Compound  Symmetry  Functional  Maximum linear thermal expansion coefficient over all directions at 300 K (HSE06) [ppm/K]
strontium indium oxide  Pnma  first-order quasi-harmonic phonons in HSE06 (with r2SCAN's k-mesh correction)  12.7